Computed values

With r2SCAN, we obtain for a Vac_Ni^0 center (next to 4 Co, 4 Fe and 4 Pt) in Ni2Pt3CoFe2 (space group Pmmm, #47) (32-atom cell, μi = μi(pure element)) a formation energy of 1.7 eV.
With r²SCAN+D3(BJ)-ATM, we obtain for a Vac_Sc^0 center (site 1 of 4) in Al3Sc4N7 (space group Cm, #8) (42-atom supercell) a largest spin moment on one atom of 0.206 μB.
With PBEsol, we obtain for the (001) surface plane of InAs (space group P4_2/mnm, #136) (8.6 Å thin film) a surface energy of 0.5 J/m². Measurements on InAs (F-43m) find a surface energy of 0.43 J/m² (single crystal, (110) face, indentation).
Calculations on ZnCu2SiS2Se2 (space group P1, #1) with r2SCAN yield a mean electron effective mass of 0.18 electron masses.
Calculations on the (001) surface plane of Pb2O3 (space group Pnma, #62) (5.9 Å thin film) with HSE06 yield a calculated smallest direct gap of 2.499 eV.
Calculations on Ca2Pt2In3Sn (space group Cm) with r²SCAN+SOC (remark: doubtful: it includes the strain energy of another functional's geometry) yield a formation energy of -0.8 eV per atom.
With PBEsol, we obtain for a Vac_Ti^0 center (site 1 of 2) in ordered Zr0.4Ti0.6N (space group Immm, #71) (50-atom cell, μi = μi(pure element)) a formation energy of 3.0 eV.
With HSEsol+SOC, we obtain for the (110) surface of CaTi2WO8 (space group C2/m) (14.1 Å film) an ionization potential of 8.9 eV.
With HSE06, we obtain for the (100) surface of Au4Al (space group I4/m) (10.8 Å film) (remark: doubtful) a work function of 5.0 eV.
Calculations on La3Cu3Sb4 (space group I-43d) with PBEsol yield a calculated widest gap near the Fermi level of 0.248 eV and a calculated gap between filled and empty levels of 0.248 eV.
Calculations on Pd5PtAs (space group P4/mmm, #123) with SOGGA yield a density of states within about 0.4 eV of the Fermi level of 0.890 states/eV per atom.
Calculations on a Pb_Ir center in IrSc6Te2 (space group P31m, #157) (1/6 substitution) with PET-OMat-S (machine-learned potential) yield a substitution energy of 1.8 eV.
With r2SCAN, we obtain for a Vac_Co^0 center in HfCoF6 (space group Fm-3m, #225) (32-atom cell, μi = μi(pure element)) (remark: doubtful) a formation energy of 4.4 eV.
Calculations on Zr2Ti3Ge4 (space group P21/c) with HSE06 (remark: doubtful: it includes the strain energy of another functional's geometry) yield a formation energy of -0.9 eV per atom.
Calculations on a neutral Y vacancy in SrMg9Y2 (space group R-3m) (48-atom cell, from the pure elements) with LDA (remark: doubtful: it includes the strain energy of another functional's geometry) yield a formation energy of 2.0 eV.
With LDA, we obtain for NiPtBa2 (space group R3m, #160) a density of states within about 0.2 eV of the Fermi level of 0.878 states/eV per atom and a mean Fermi velocity of 2.128 10⁵ m/s.
With PBEsol, we obtain for a neutral Co vacancy in SrLaCoH6 (space group F-43m) (36-atom cell) a mean outward shift of the defect site's first shell of neighbours of 0.246 Å and a largest shift of a host atom of 0.246 Å.
With PBEsol, we obtain for the (010) surface plane of CoLa4Cl5 (space group C2/m, #12) (8.7 Å thin film) an ionization potential of 2.4 eV.
Calculations on a Vac_Se^0 center (site 3 of 3) in PdSe6Br2 (space group P-1, #2) (27-atom cell, μi = μi(pure element)) with mBEEF (remark: doubtful: it includes the strain energy of another functional's geometry) yield a formation energy of 0.5 eV.
With SevenNet-0 (machine-learned potential), we obtain for a Vac_Mg^0 center in Ga5Mg2 (space group I4/mmm, #139) (Mg-rich environment, 28 atoms per supercell) a formation energy of 0.6 eV.
With HSE06, we obtain for a Sb_Te center (next to 4 Ag and 2 Bi) in BiAg3Te4 (space group C2/m, #12) (1/12 substitution) a density of states within about 0.4 eV of the Fermi level of 0.371 states/eV per atom.
With PET-OMat-S (machine-learned potential), we obtain for AlGaTi (space group I4_1/amd, #141) a volume of 16 Å³ per atom.
With r2SCAN, we obtain for the (10-10) surface plane of Sc2AsTe (space group R-3m, #166) (11.3 Å thin film) a work function of 3.6 eV.
Calculations on PdMo2V3 (space group P4/mmm, #123) with vdW-DF-cx yield a density of states within about 0.4 eV of the Fermi level of 1.042 states/eV per atom.